## monoclinic CuSnSeS₂ in C2/m, monoclinic
r²SCAN+rVV10 results
average volume per atom: 23 Å³/atom

## rhombohedral TiTa₄ in R3̄m, rhombohedral, -1.2% biaxial strain in the (0001) plane
DFT-r2SCAN results
average volume per atom: 18 Å³/atom

## triclinic VCr₃Se₃S₃ in P1, triclinic
r²SCAN+rVV10 results
remark: not the ground state
average volume per atom: 19 Å³/atom

## Hf2MoPt in P4/mmm
DFT-r2SCAN results
average volume per atom: 18 Å³/atom